DFT results

We ran DFT-HSE06 on the (110) surface of BiAuCa₂ [Fm-3m] (10.6 Å film) and found that its calculated band gap Eg is 0.40 eV.
We ran DFT (LDA) on the (11-20) surface of GaInAg₂Y₄ [R-3m] (5.1 Å film) and found that its E_vac − EF is 3.74 eV.
We ran DFT-PBEsol on the (110) surface of HgBaKSb [F-43m] (11.6 Å film) and found that its specific surface energy is 0.36 J/m^2.
We ran HISS+SOC on the (100) surface of HgBa₂PSb [P2₁/m] (7.6 Å film) and found that its calculated Eg^dir is 1.266 eV.
When NiSrTeO₆ [P312] is calculated with LDA+U+SOC, the electron effective mass is 2.14 m0.
When a two-dimensional (2D) nanosheet of Pt₃V₂Se₅Te₅ [Cm] (2 layers) is calculated with r²SCAN+D3(BJ), the density of states N(E) averaged over approximately EF ± 0.2 eV is 0.199 states/eV per atom, the degree of spin polarisation around EF is 30.42 % and the largest local spin magnetic moment μ_spin is 1.374 Bohr magnetons.
When Sr₂Ba₂LiB₃N₆ [Fmmm] is calculated with DFT-HSE06, the average volume per atom is 15.9 Å³/atom.
We ran DFT-r2SCAN on a neutral Mg-on-Ga antisite in MgZnGa2Al2O8 [Imm2] (28-atom cell) and found that its average outward breathing displacement of the defect's nearest neighbours is 0.054 angstrom and its greatest distance moved by any host atom is 0.067 angstrom.
We ran SevenNet-0 (machine-learned potential) on Cu₄Au₅Pd [Cmmm] and found that its average volume per atom is 15.4 Å³/atom.
When GaNiPdMn [I-4m2] is calculated with DFT-HSE06 (remark: doubtful: it includes the strain energy of another functional's geometry), the E_f is -0.57 eV atom⁻¹.
When the (010) surface of Ga₃BNAs₃ [Cm] (7.3 Å film) is calculated with DFT-r2SCAN, the CBM depth below vacuum is 3.94 eV.
When the (010) surface of Zn₃MgS₄ [Cm] (3.8 Å film) is calculated with DFT-HSE06, the VBM depth below vacuum is 7.10 eV.
We ran DFT-PBEsol on CuLiHPS₄ [P1] and found that its static εr is 9.7.
We ran MACE-MPA-0 (machine-learned potential) on Pt₂BaSb₂ [C2/m] and found that its lowest zone-center optical phonon frequency (negative if imaginary) is -42.57 1/cm.
When the (010) surface of Cu₄Ag₅ [Fmmm] (4.0 Å film) is calculated with DFT-r2SCAN, the specific surface energy is 1.22 J/m^2.
When Al₆PtNiCo₄ [C2/m] is calculated with DFT-HSE06 (remark: doubtful), the E_f is -0.69 eV atom⁻¹.
When GaAl₃SbAs₃ [R3m] is calculated with DFT-PBEsol, the bulk modulus K is 66 GPa.
We ran DFT-HSE06 on ZrCoHg [P-62m] and found that its density of states N(E) averaged over approximately EF ± 0.4 eV is 0.678 states/eV per atom and its degree of spin polarisation around EF is -20.89 %.
We ran HSE12s+SOC on ScAsTe [P4/nmm] and found that its calculated band gap Eg is 0.00 eV.
When Mo_V in Ir₃VCa₂ [P6₃/mmc] (1 in 6) is calculated with PET-OMat-S (machine-learned potential), the substitutional energy is 0.49 eV.
We ran PET-OMAD-S+D3(BJ) (machine-learned potential) on Cs3Au2Br [P4/mmm] and found that its E_f is -0.77 eV atom⁻¹.
When the (100) surface of InZn₂LaMg [I-4m2] (8.8 Å film) is calculated with DFT-HSE06 (remark: doubtful: it includes the strain energy of another functional's geometry), the specific surface energy is 1.05 J/m^2.
We ran DFT-r2SCAN on SnIn₆Au₂ [P-3m1] and found that its average volume per atom is 25.7 Å³/atom.
When Mn substituting for Li in CsLiHgTe2 [I-4m2] (1 in 5) is calculated with DFT-r2SCAN, the lattice constant a is 4.736 angstrom, the lattice parameter c is 15.71 angstrom, the average of the 4 shortest interatomic distances from the doping site is 2.793 angstrom and the relative change in mean atomic volume is 2.592 %.
When La_Sc (14-fold site) in Sc₃CAs [Cmcm] (16.7% La) is calculated with DFT-PBEsol, the density of states N(E) averaged over approximately EF ± 0.4 eV is 0.789 states/eV per atom.
We ran PET-OMat-S (machine-learned potential) on Pt12Si3Ge [P-42m] (remark: doubtful: the cell and its end members may not have kept one structure) and found that its ΔH_mix relative to Pt₃Ge (I4/mcm) and Pt₃Si (I4/mcm) is 1.764 meV atom⁻¹.
When a two-dimensional (2D) nanosheet of NiC₄N₂H₈O₄ [C2/m] (1 layer) is calculated with vdW-DF2, the calculated band gap Eg is 1.47 eV.
We ran SCAN+rVV10 on InGaSe2 [C2/m] (remark: doubtful: it includes the strain energy of another functional's geometry) and found that its E_f is -0.59 eV atom⁻¹.
When the (010) surface of Zn₄MgO₅ [Immm] (6.4 Å film) is calculated with rigid-ion Morse (force field), the specific surface energy is 1.03 J/m^2.
When neutral Rh_Al in Al₃RhCa₂ [R-3m] (24-atom cell, from the pure elements) is calculated with PET-OMat-S (machine-learned potential), the defect formation enthalpy ΔHf is -0.61 eV.
We ran DFT-HSE06 on SnGa₄In₃Ba₂ [P-4m2] and found that its density of states N(E) averaged over approximately EF ± 0.4 eV is 0.288 states/eV per atom.
We ran DFT-PBEsol on Cd_Ga (site 1 of 2) in AlGa₂In₃N₆ [R3] (1 in 4) and found that its substitutional energy is 2.88 eV.